Simulation summary

We ran PET-OMat-S (machine-learned potential) on FePd₅ in #155 and found that its Voigt–Reuss–Hill shear modulus is 48.51 GPa, its Young's modulus E in the Hill approximation is 129.2 GPa, its elastic modulus C11 is 201.5 GPa, its elastic modulus C12 is 112.0 GPa, its elastic modulus C13 is 72.84 GPa and its elastic modulus C33 is 229.4 GPa.